Computed values

| Formula | System | Method | Remark | Result |
|---|---|---|---|---|
| 4H-SiC:Tl (P63mc, 1.56% of Si sites, [Tl] = 7.6×10²⁰ cm⁻³) | neutral dopants repeated periodically, hexagonal (h) site with 4 C neighbors, r2SCAN lattice constants of the undoped host, site symmetry 3m | r2SCAN | not checked against measurements; another form is close in energy, and other methods may prefer it | mean linear lattice strain if the cell were freed 0.309 %; lattice strain along c if the cell were freed 0.374 %; lattice strain perpendicular to c if the cell were freed 0.276 %; linear lattice strain per dopant density 4.08 Å³; calculated change in the band gap from the dopants' lattice strain alone -0.004 eV |
| cubic ZnS (F-43m) with In on 6.25% of the Zn sites (1.6×10²¹ cm⁻³) | periodic array of neutral dopants, at the undoped r2SCAN lattice | r2SCAN | not checked against measurements | mean linear lattice strain if the cell were freed 0.975 %; linear lattice strain per dopant density 6.11 Å³; calculated change in the band gap from the dopants' lattice strain alone -0.135 eV |
| AlP (F-43m) with Ge on 3.12% of the Al sites (7.6×10²⁰ cm⁻³) | periodic array of neutral dopants, at the undoped r2SCAN lattice | r2SCAN | not checked against measurements | mean linear lattice strain if the cell were freed -0.022 %; linear lattice strain per dopant density -0.29 Å³; calculated change in the band gap from the dopants' lattice strain alone -0.001 eV |
| Si3Ge (P-4m2) with Sb on 1.04% of the Si sites (3.8×10²⁰ cm⁻³) | ordered alloy, periodic array of neutral dopants, site beside 2 Si and 2 Ge, at the undoped r2SCAN lattice, site symmetry mm2 | r2SCAN | not checked against measurements; another form is close in energy, and other methods may prefer it; rough, as the carriers share unlike valleys | mean linear lattice strain if the cell were freed 0.126 %; lattice strain along c if the cell were freed 0.206 %; lattice strain perpendicular to c if the cell were freed 0.086 %; linear lattice strain per dopant density 3.35 Å³; calculated change in the band gap from the dopants' lattice strain alone 0.002 eV |
| InAlP$_{2}$ (P-4m2) with 3.12% of the P sites occupied by O (6.8×10²⁰ cm⁻³) | ordered-alloy model, periodic arrangement of neutral dopant atoms, cell size and shape as in the undoped r2SCAN bulk | r2SCAN | not checked against measurements | mean linear lattice strain if the cell were freed -0.347 %; lattice strain along c if the cell were freed 0.460 %; lattice strain perpendicular to c if the cell were freed -0.751 %; linear lattice strain per dopant density -5.10 Å³; calculated change in the band gap from the dopants' lattice strain alone -0.060 eV |
| heavily doped InSb (F-43m) with 6.25% substitution of In by Be ([Be] = 9.0×10²⁰ cm⁻³) | ordered neutral dopants, lattice constants fixed at pristine r2SCAN+rVV10 values | r2SCAN | not checked against measurements | mean linear lattice strain if the cell were freed -0.933 %; linear lattice strain per dopant density -10.34 Å³; calculated change in the band gap from the dopants' lattice strain alone 0.170 eV |